Computed values

An O atom (of a hydroxyl; neighbours In at 2.12 Å (which has 5 O), Zn at 2.19 Å (5 O), In at 2.32 Å (5 O); H at 0.967 Å; 0.97 Å from the defect) at interstitial H (charge -1; as a hydroxyl; nearest metals Zn at 2.4 Å, In at 2.7 Å, Zn at 2.8 Å, In at 2.9 Å and In at 2.9 Å) in amorphous InGaZnO4 with a low mass density of 5.24 g cm⁻³ was studied in r2SCAN ΔSCF (remark: a learned potential made the glass; it may ionize in a larger cell; metals trap two of the electrons, and in HSE06 such forms are almost never as stable as charge +1; without the cell's charged background, about 0.2 eV higher per unit of positive charge), where its O 1s chemical shift in binding energy, referenced to the average of all O sites in the defect-free film equals 1.36 eV.